Crystal; Space group; System; Method; Remark; Electron affinity [eV]; expt.
orthorhombic MgGeO2 (001); Pnma; 10.1 Å slab; optB88-vdW; -; 3.85; -
hexagonal BN; P-6m2; free-standing 2D crystal, 3L; DFT-LDA; -; 1.79; BN (cubic, F-43m): electron affinity -0.3 eV
In2NP; P3m1; (11-20) surface, 7.6 Å film; DFT (PBEsol); -; 4.60; -
PbSO3; P21/m; (010) surface, 5.4 Å film; PBE+rVV10L; -; 2.87; -
monoclinic CSi2N4 (010); P2_1/m; 6.9 Å slab; r2SCAN meta-GGA; doubtful: the cell isn't fully relaxed; 4.11; -
2H-SiGe (11-20); -; 9.8 Å layer with hydrogen surface passivation; RPBE; -; 3.10; -
HfSnS4; P2/m; sheet, 1 layer; HSE06 hybrid DFT; -; 6.03; -
SnSi3; P2/m; (100) surface, 17.1 Å film, hydrogen-capped; DFT-LDA; -; 4.19; -